Mg3FeGe2O8 (space group Pmc21); r2SCAN+U; volume per atom 11.1 Å3/atom